Calculated properties

GGA-PBEsol gives an iron-for-copper substitution in In₃CuSr (I4mm) (1 in 5) (remark: doubtful) a net magnetic moment of the simulation cell (spin only) of 2.088 μ_B.

HSE06 predicts that a chromium-for-iron substitution in Rh₂FeS₄ (I4₁/amd) (1 in 4) has a net magnetic moment of the simulation cell (spin only) of 16 μ_B and a maximum local spin moment of 3.415 μ_B.

GGA-PBEsol predicts that an antimony-for-silicon substitution in CuBa₂Si₂O₇ (P4̄2₁m) (1 in 8) has a net magnetic moment of the simulation cell (spin only) of 3 μ_B and a maximum local spin moment of 0.552 μ_B.

r2SCAN+D3(BJ)-ATM predicts that a sulfur-for-bromine substitution in Ba₂CN₂Br₂ (C2/m) (1 in 8) has a net magnetic moment of the simulation cell (spin only) of 1 μ_B and a maximum local spin moment of 0.773 μ_B.